Computed values

formula; system; theory; remark; quadrupole coupling C_Q of ¹⁷O [MHz]
amorphous InGaZnO4 (cooled at 3 K/ps); "O atom (bonded to 1 Ga and 2 Zn; 3.45 Å from the defect) at an O vacancy holding two H (charge +2; as one H on metal and a hydroxyl; the missing O was bonded to 1 In, 1 Ga and 1 Zn; nearest metals In at 2.0 Å, Ga at 2.0 Å, Zn at 2.5 Å, Zn at 2.9 Å and Ga at 2.9 Å)"; LAK on r2SCAN geometries; "such values missed their lab check; a learned potential made the glass"; 3.67